BaMgW2O8 (space group I-4m2) | DFT-HSE06 | formation energy from the elements: -2.35 eV/atom
HfV2O4 (space group Imma) | DFT-HSE06 | calculated band-gap energy: 3.17 eV